First-principles data

crystal  case  method  remark  result
α-cristobalite SiO2(101) with a single-silanol density of 4.9 nm⁻²  reaction O-H* + Si2Cl6 + NMe3 → O-Si(SiCl3)Cl2* + NMe3·HCl (first ligand exchange; SiCl3 = trichlorosilyl), simulation cell of area 1.63 nm²  r2SCAN+rVV10  -  highest occupied level of the slab relative to the vacuum level before the reaction -8.31 eV; energy of the slab's lowest unoccupied state relative to the vacuum level before reaction -1.60 eV
(100) surface of Si0.5Ge0.5 in the 2×1 reconstruction with one H at each end of every dimer  etch step (*Ge)(*Si)(*SiH)GeH + H(g) → (*Si)(*SiH)GeH2 + *Ge• (H• breaking the Ge-Ge back bond), at a site with one Ge that starts bonded to H at 1.54, Si at 2.40, Si at 2.46 and Ge at 2.44 Å, whose 2.44 Å bond breaks, 1.22 nm² cell  r2SCAN+rVV10  its k-points omit Γ, so the gap may be too wide; one random arrangement of the alloy  highest occupied level of the slab relative to the vacuum level before reaction -5.06 eV; slab LUMO energy vs. vacuum before the reaction step -3.38 eV
H/Ge(110) at a coverage of one H on every top-layer Ge atom  etch step (*Ge)(*GeH)2GeF + HF(g) + H2O(g) → (*GeH)2GeF2 + *GeH + H2O(g) (HF breaking the Ge-Ge back bond, with H2O as the proton's relay), in-plane cell area of 1.36 nm²  r2SCAN+rVV10  its k-points omit Γ, so the gap may be too wide  highest occupied level of the slab relative to the vacuum level before reaction -5.18 eV; slab LUMO energy vs. vacuum before the reaction step -3.05 eV; E_HOMO − E_vac of the slab (after the step, any gaseous product desorbed) -5.57 eV; vacuum-referenced energy of the slab's lowest unoccupied state after reaction and desorption of any volatile product -3.42 eV
H/Si(110) at a coverage of one H on every top-layer Si atom  etch step F2(g) → F (on a further H) + F (on the site's own Si), with the surface's Si-Si (the named bond) and Si-H parted, which frees HF, with the surface's Si-Si formed (the first reaction of F2 near the Si-Si back bond of (*Si)(*SiH)2SiF), in-plane cell area of 1.25 nm²  r2SCAN+rVV10  its k-points omit Γ, so the gap may be too wide  highest occupied level of the slab relative to the vacuum level before reaction -5.45 eV; slab LUMO energy vs. vacuum before the reaction step -3.37 eV